First-principles data

DFT (r2SCAN) predicts that Sc3Ti4 [P63/m, hexagonal] has a mean Sc Bader volume of 16.0 Å^3 and a mean Ti Bader volume of 23.4 Å^3.
DFT (r2SCAN) gives Ca2GeS3 [Immm, orthorhombic] a single-crystal elastic constant C44 of 29.6 GPa, a single-crystal elastic constant C55 of 62.1 GPa and a single-crystal elastic constant C66 of 30.0 GPa.
r2SCAN+rVV10 gives HgIBr [Cmc21] a Pugh ratio (K/G) of 2.09, a longitudinal wave speed cL of 1.73 km s⁻¹, a shear wave velocity of 0.93 km s⁻¹, a vm of 1.04 km s⁻¹, a ΘD of 94 K and a minimum lattice thermal conductivity κ_min of 0.18 W/m·K.
DFT (r2SCAN) predicts that Ti4Al2ON [P-3m1, trigonal] has a CIE L* of 77, a CIELAB red-green coordinate a* of -2, a b* of 1 and a colour coordinate C* (CIELAB) of 3.
DFT (r2SCAN) predicts that Zr4Ga3Ge [Pmm2] has a bulk elastic modulus of 126 GPa.
DFT (r2SCAN) predicts that La6Rh2In [C2/m, monoclinic] has a La 5d partial density of states at the Fermi level per eV per La atom of 0.78, a La 4f partial density of states at the Fermi level per eV per La atom of 0.098, a Rh 4d partial density of states at the Fermi level per eV per Rh atom of 0.23, an In 5s partial density of states at the Fermi level per eV per In atom of 0.021 and an In 5p partial density of states at the Fermi level per eV per In atom of 0.46.
DFT (r2SCAN) predicts that Mn3CoAl4 [P4/mmm, tetragonal] has a net spin moment of 0.29 μB/atom.
DFT (r2SCAN) gives Ba2NiSn6 [P-3m1, trigonal] an average Ba Bader charge of 1.24 e, an average Ni Bader charge of -0.54 e and an average Sn Bader charge of -0.32 e.
r2SCAN+U gives K3WF7 [Cm] a mean K Bader volume of 19.9 Å^3, a mean W Bader volume of 11.0 Å^3 and a mean F Bader volume of 15.8 Å^3.
DFT (r2SCAN) predicts that YMg14Zr [P-6m2, hexagonal] has a mean Y Bader volume of 24.5 Å^3, a mean Mg Bader volume of 16.7 Å^3 and a mean Zr Bader volume of 84.1 Å^3.
r2SCAN+U predicts that LaCu3Ti4O12 [Im-3, cubic] has an average La Bader charge of 2.11 e, an average Cu Bader charge of 1.10 e, an average Ti Bader charge of 2.37 e and an average O Bader charge of -1.24 e.
r2SCAN+U predicts that ferric metaphosphate (FeP3O9) [P-1, triclinic] has an energy above the convex hull of 59 meV/atom and a theoretical density of 3.07 g/cm^3. As measured, FeP3O9 (amorphous) has a density of 2.8 g/cm³ (melt-quenched glass).
DFT (r2SCAN) predicts that La2Ru2Al [Cmce, orthorhombic] has an Im ε_inter at ħω = 0.5 eV of 30, an Im ε_inter at ħω = 0.75 eV of 33, an Im ε_inter at ħω = 1 eV of 31, an Im ε_inter at ħω = 1.25 eV of 27, an Im ε_inter at ħω = 1.5 eV of 35 and an Im ε_inter at ħω = 2 eV of 27.
DFT (r2SCAN) gives ScNbPd14 [P4/mmm] a formation energy per atom of -0.36 eV/atom.
r2SCAN+U gives Rb2PuTa3O12 [R-3m, rhombohedral] a net spin moment of 0.00 μB/atom.
DFT (r2SCAN) predicts that Mg3Zn2As4 [C2/m] has a dNN(Zn–As) of 2.46 angstrom and a dNN(Mg–As) of 2.65 angstrom.